Calculated properties

## amorphous HfO2 with 6.7 OH/nm², inhibitor layer of iodoethane (bound by EtI → C2H5* + I*), lateral cell area: 1.19 nm²
optB88-vdW//r2SCAN+rVV10 results
remark: r2SCAN+rVV10 missed its lab check on layers' densities and losses; one patch of a glass that a learned potential made
saturation coverage (until sites run out or further molecules gain over 0.5 eV less than the first): 1.7 molecules per nm²

## MgO (magnesium oxide) (space group Fm-3m)
r²SCAN results
Bader charge of Mg (on the site beside 6 O): 1.67 e
Bader charge of O (on the site beside 6 Mg): -1.67 e

## (2×1) Si0.5Ge0.5(100) with one hydrogen atom chemisorbed on each atom of the surface dimers, etch step (*Ge)(*GeH)(*Si)SiH + HCl(g) → (*GeH)(*Si)SiHCl + *GeH (HCl breaking the Si-Ge back bond), reacting Si initially bonded to H (1.49 Å), Si (2.36 Å), Ge (2.40 Å) and Ge (2.45 Å), breaking the 2.40 Å bond, cell area 1.22 nm²
r2SCAN+rVV10 results
remark: one random arrangement of the alloy
change in the cell's outward dipole (at the transition state, from the surface before the step): -0.23 e Å
Hirshfeld charge of the reacting Ge atom (at the transition state): 0.07 e
Hirshfeld charge of the reacting Si atom (at the transition state): 0.14 e
Hirshfeld charge of the reacting Cl atom (at the transition state): -0.23 e
Hirshfeld charge of the reacting H atom (at the transition state): -0.04 e
change in the cell's outward dipole (with the products adsorbed, from the surface before the step): -0.15 e Å

## ZnInGaO4 (indium gallium zinc oxide) (space group R3m), point defect Ca_Zn, ordered model, charge q = 0, n_def = 1×10²⁰ cm⁻³
r2SCAN + T-matrix and Boltzmann transport results
remark: this method missed its lab check; the real, disordered material conducts heat much less well
lattice thermal conductivity at 300 K (perpendicular to c): 24.3 W/(m K)
lattice thermal conductivity at 300 K (along c): 18.1 W/(m K)

## [Ta(C2O4)(OH)4]⁻(aq), octahedral, singlet, ligand bound by 2 carboxyl O; ligand, in any protonation state: oxalate
B3LYP-D4/C-PCM with 12 explicit outer waters results
mean bond length from Ta to the ligand's carboxyl O: 2.151 Å
mean bond length from Ta to hydroxide: 1.945 Å
number of hydrogen bonds donated to the outer waters: 4
number of hydrogen bonds accepted from the outer waters: 7

## H-terminated Si(111) with one H per top-layer Si atom, etch step (*Si)SiF3 + HF(g) → *SiH + SiF4(g) (HF breaking the last Si-Si back bond; once the site has reacted with 2 HF), lateral cell area of 1.15 nm²
transition-state theory on rev-vdW-DF2//r2SCAN+rVV10 results
remark: r2SCAN+rVV10 missed its lab check on barriers
log10 of the rate of crossing the barrier in s⁻¹ (from the gas at 1 Torr, per free site, 25 °C): -18.9
log10 of the rate of crossing the barrier in s⁻¹ (from the gas at 1 Torr, per free site, 250 °C): -9.7
log10 of the rate of crossing the barrier in s⁻¹ (from the gas at 1 Torr, per free site, 600 °C): -4.7
log10 of the rate constant of crossing the barrier in s⁻¹ (from the adsorbed state, 25 °C): -12.8
log10 of the rate constant of crossing the barrier in s⁻¹ (from the adsorbed state, 250 °C): -2.4

## gas-phase dissociation Ni(OH)(Me-amd) → Ni(Me-amd) + OH, Me-amd: N,N'-dimethylacetamidinato
r2SCAN-D4//ωB97X-D3(BJ) results
remark: not checked against measurements
bond dissociation energy at 0 K: 4.11 eV

## sinoite (disilicon dinitride oxide), point defect Rh_Si
DD-RSH-CAM results
distance from the Rh atom to its nearest neighbour, O (charge +3): 1.77 Å
displacement of the Rh atom from the lattice site (charge +3): 0.18 Å
distance from the Rh atom to its nearest neighbour, O (charge +1): 1.77 Å
displacement of the Rh atom from the lattice site (charge +1): 0.18 Å
distance from the Rh atom to its nearest neighbour, O (charge 0): 1.86 Å
displacement of the Rh atom from the lattice site (charge 0): 0.24 Å

## NH2 adsorbed on α-cristobalite SiO2(101) with 4.9 F per nm², coverage 0.61 per nm², intact
ωB97M-V//r2SCAN+rVV10 results
remark: not checked against measurements
adsorption energy (negative if bound): -0.29 eV

## zinc-blende GaAs (space group F-43m), Rh on Ga's site, with the pure elements as reservoirs
HSE06 results
remark: a hybrid suits this metal reservoir poorly; not checked against measurements
formation energy with Fermi level in mid gap: 1.71 eV
most stable charge with Fermi level in mid gap: 0.00 e
formation energy with Fermi level at valence band top (charge +1): 1.34 eV
formation energy with Fermi level at valence band top (charge 0): 1.71 eV
formation energy with Fermi level at valence band top (charge -1): 2.56 eV
formation energy with Fermi level at valence band top (charge -2): 3.85 eV

## wurtzite Zn0.67Mg0.33O with 2.08% of the anions replaced by Se, zero stress, one Zn32Mg16O47Se special quasirandom structure (SQS)
r2SCAN+rVV10 results
remark: not checked against measurements
electromechanical coupling kt²: 13.3 %

## O vacancy near the amorphous Al2O3/amorphous SiO2 interface, d = 4.4 Å from interface 1 into a-Al2O3, local coordination 3 × Al
TASK results
remark: one site in one model; a metastable level in HSE06; includes a wider rearrangement of the stack; the same calculation in HSE06 missed its lab check
transition level above valence band of amorphous Al2O3 (+1/0): 2.95 eV